DFT results

- GeHfRu (P-62m), (20-21) surface plane: r2SCAN specific surface energy 2.01 J/m2
- BaO12Sr3Zr4 (I4mm), (100) surface plane: r²SCAN+rVV10 (remark: from the mean of two faces 1.4 eV apart; the crystal distorts in a learned potential) semi-local DFT electron affinity (EA) 1.13 eV, ionisation energy I at the semilocal level 4.94 eV
- CdI2-type GeTe2: r²SCAN+rVV10 shear modulus μ 9 GPa, Young's modulus 25 GPa
- Sc4BS3 (Cmmm): r²SCAN+rVV10 heat of formation -1.82 eV atom⁻¹
- Li2O4PbSi (P3121): HSE06 theoretical electronic band gap 4.15 eV
- Rh2ScTi2 (I4/mmm): r2SCAN theoretical electronic band gap 0.00 eV
- As2Cs2Ni (Cmcm), elements: As and Ni: r2SCAN lowest As–Ni antisite pair formation energy 3.14 eV
- Mg4TiN4 (Cmcm): r²SCANh heat of formation -1.10 eV atom⁻¹
- Cs3F7Zn2 (I4/mmm): r2SCAN bulk modulus B 46 GPa
- Sn3WO6 (C2/c), interstitial P: r²SCAN+rVV10, against HSE06's band edges donor ionisation energy (EC − ED) 0.83 eV, acceptor ionization energy 1.82 eV, depth ΔE of the deepest defect level from the closer of Ec and Ev 1.14 eV
- Gd2Mo3O12 (P-421m), interstitial He: r2SCAN binding energy of a single interstitial He atom 0.00 eV, volume occupied by a single inserted He atom 0.4 Å³, Δμ_tot of the cell upon incorporation of a single He atom 0.00 Bohr magnetons
- O6ReSb (P21/m): r2SCAN magnetic moment 0.00 Bohr magnetons per atom